Simulation summary

Ge4SSe3 (Pm) (-2% equibiaxial strain in (001)) was studied in rev-vdW-DF2, where its hole eff. mass (directional harmonic avg.) equals 0.284 m₀, its E_strained − E_unstrained equals 6.381 meV/atom and its avg. in-plane stress (+ = tension) equals -2.260 GPa.